{"compound": "ErLiP4O12", "space_group": "No. 15", "method": "r2SCAN", "root-mean-square displacement of lithium atoms along a at 298 K [angstrom]": 0.123, "√⟨u_b²⟩ of Li at 298 K [angstrom]": 0.102, "rms vibrational amplitude of lithium in the c direction at 298 K [angstrom]": 0.115, "root-mean-square displacement of erbium atoms along a at 298 K [angstrom]": 0.073, "√⟨u_b²⟩ of Er at 298 K [angstrom]": 0.074, "rms vibrational amplitude of erbium in the c direction at 298 K [angstrom]": 0.073}